{"compound": "Sn3S4Se2", "space_group": "P-3m1", "system": "Br substituting for Se, 1 in 8", "method": "vdW-DF2", "computed largest energy gap near the Fermi level [eV]": 0.735, "computed E_LUMO − E_HOMO [eV]": 0.000}